| crystal | symmetry | case | functional | remark | result |
|---|---|---|---|---|---|
| Si | - | hydrogen interstitial neighboring sulfur on a lattice site, charge 0, spin 1/2, about C3v symmetry, nucleus: Si with 1 H at 1.52 Å and 3 Si at 2.33 Å, 4.53 Å from the atom with the most spin | r2SCAN on HSE06 geometries | the cell is far too small for this state; the isotropic part lacks core polarization | Fermi-contact hyperfine coupling a for silicon-29 -32.3 MHz; axial component b of the ²⁹Si hyperfine tensor (A∥ = a + 2b) -0.20 MHz |
| attack of H3PO4(aq) that breaks the Si–N bond of Si(NH2)3-NH2 (a cluster representing silicon nitride) | - | with 6 extra explicit water molecules and 1 M etchant, via an associative route | PBE0-D3(BJ)/SMD//B3LYP-D4 | this method missed its lab check | ΔGRC relative to isolated reactants (T = 25 °C) -27.8 kJ mol⁻¹; free energy of TS1 (Si–O formation with H transfer) relative to the isolated reactants at 25 °C -1.7 kJ mol⁻¹; free energy of the adduct intermediate relative to the isolated reactants at 25 °C -89.0 kJ mol⁻¹; relative free energy of TS2 at 25 °C (Si-N cleavage, separated reactants taken as zero) -42.2 kJ mol⁻¹; Gibbs free energy of the product complex relative to the separated reactants at 25 °C -106.0 kJ mol⁻¹ |
| diamond-cubic Ge | Fd-3m | C on Ge's site next to P on Ge's site, net spin 0 μB at charge +1 and 1 μB at charge 0 | DD-r2SCAN | a lower electronic state was found; the pair isn't bound at some charges; one vibration describes it poorly; from an extrapolated curve; such barriers missed their lab check, and real ones can be far lower | classical electron-capture energy barrier from the crossing of the configuration-coordinate curves, initial charge +1 0.01 eV; nonradiative electron capture barrier in the Marcus approximation, charge state +1 before capture 0.01 eV; Marcus hole-capture barrier, q = 0 0.04 eV |
| InP | - | arsenic substituting for indium, net magnetization 0 μB (q = +2), 1 μB (q = +1) | DD-r2SCAN | such values missed their lab check | vertical photoluminescence energy for electron capture at charge +2 0.61 eV; Franck-Condon photoionization energy for electron release from charge +1 1.15 eV; vertical emission energy for recombination of a valence band hole with the defect in charge state +1 0.33 eV; vertical photoionization energy for hole emission from charge state +2 0.87 eV |
| clean bixbyite In2O3(111) surface | - | surface In atom (bonded to 5 O, and to N of the adsorbate; 1.0 Å below the adsorbate-free surface's top heavy atom; one of 2 alike) beside intact adsorbed SiMe2(NMe2)2, surface coverage 0.56 nm⁻² | PBEsol ΔSCF on r2SCAN+rVV10 geometries | its lab check passed, but had no case like this | In 3d5/2 CLS relative to the substrate component 0.10 eV |
| OH-terminated α-cristobalite SiO2(101) with 4.9 single Si-OH groups per nm² | - | band of the O-H stretch of OH bonded to Hf and Si (one mode per cell) at the reacting site after the step O-HfCl3* + MeNH2 → O-HfCl2(NHMe)* + HCl (earlier: HfCl4 binds at O-H and loses Cl as HCl), supercell cross-section 1.6 nm² | rev-vdW-DF2 | such values missed their lab check in r2SCAN+rVV10; the product may have lower forms | ν̃_harm 3549 cm⁻¹ |
| first intermediate in the aqueous cleavage of the Si-Si bond of Si(OH)3-SiF3 (a cluster model of silicon) by HF | - | 3 further explicit waters, etchant at 1 mol/L, associative path; at this point: adduct | ωB97M-V/SMD//B3LYP-D4 | - | Si-Si Wiberg bond order (bond to the leaving group) 0.71; partial charge on the central Si from IAO population analysis 1.61 e; IAO charge on the leaving Si 1.45 e; new-bond Si–F Wiberg index 0.50 |
| Si30B8O72 model of borosilicate glass with four B for every 15 Si | - | one NH3 molecule, lowest-energy site in one cell, centered 2.08 Å from the nearest atom of the pristine glass, shortest contact N–B 1.64 Å | r2SCAN on r2SCAN+rVV10 geometries | not checked against measurements; the glass is a bond-switching model | incorporation energy relative to the isolated gas species (negative if bound) -0.99 eV |
| bare Pt(111) | - | ordered monolayer of the carboxylic acid C12H25NO2 (R-COOH → RCOO* + ½ H2, R = 11-aminoundecyl), 3.75 molecules per nm², 1 per cell | optB88-vdW on rev-vdW-DF2 geometries | not checked against measurements | grafting energy per molecule from the vapour onto the ungrafted surface (favourable when negative) -1.65 eV |
| adsorbate-free Ir (111) facet | - | C atom (bonded to 3 H and N; one of 6 alike) of intact adsorbed HfCp(NMe2)3, surface coverage 0.98 nm⁻² | r2SCAN ΔSCF on r2SCAN+rVV10 geometries | not checked against measurements; partly dissociated, with a bond stretched by over 18% | ΔBE(C 1s) vs. C bonded to 3 H and N in HfCp(NMe2)3(g) (adsorbate-free surface work function added) -0.26 eV; initial-state part of the C 1s shift (relative to C bonded to 3 H and N in gaseous HfCp(NMe2)3, after adding the adsorbate-free surface's work function) 1.89 eV; final-state (screening) part of the C 1s shift (relative to C bonded to 3 H and N in gaseous HfCp(NMe2)3, after adding the adsorbate-free surface's work function) -2.15 eV |
| rocksalt CaO with 2 Ca replaced by Sr in a supercell of 16 formula units | - | one quasi-random cell, stress-free, space group Fmmm, pseudocubic axes a ≤ b ≤ c, single domain at 0 K and fixed strain | PBEsol | the same calculation in r2SCAN+rVV10 missed its lab check | directionally averaged static relative permittivity εr 17.1; static dielectric constant along a 17.1; static dielectric constant along b 17.1; c-axis static dielectric constant 17.3 |
| clean NiSi(010) surface (indexed in Pnma with b as the shortest axis) | - | surface Si atom (bonded to 4 Ni and Si, and to Cl of the adsorbate; 0.1 Å above the adsorbate-free surface's top heavy atom; one of 2 alike) beside reacted WCl5 (split into Cl4W (on Ni and Si) and Cl (on Si)), surface coverage 0.89 nm⁻² | PBEsol ΔSCF on r2SCAN+rVV10 geometries | its lab check passed, but had no case like this; the thin slab distorts; the surface is metastable, as it has a lower form; other products may be lower | Si 2p3/2 core-level binding energy (CLBE, Fermi-level reference, aligned to one measured peak) 100.00 eV; Si 2p3/2 CLS relative to the substrate component 0.23 eV |